r2SCAN predicts that AlNi18O38 in P-3 has a lowest plasma frequency ω_p along any direction of 0.50 eV, a largest plasma energy ħω_p along any direction of 0.61 eV, an intraband plasma frequency for a-axis polarisation of 0.61 eV, an ω_p,b of 0.61 eV, a c-axis plasma energy ħω_p of 0.50 eV and a root-mean-square band velocity at E_F of 0.56 10⁵ m/s. r2SCAN gives Ni4NaO8 in C2/m a lowest plasma frequency ω_p along any direction of 0.94 eV, a largest plasma energy ħω_p along any direction of 1.68 eV, an intraband plasma frequency for a-axis polarisation of 1.42 eV, an ω_p,b of 1.68 eV, a c-axis plasma energy ħω_p of 0.98 eV and a root-mean-square band velocity at E_F of 1.38 10⁵ m/s.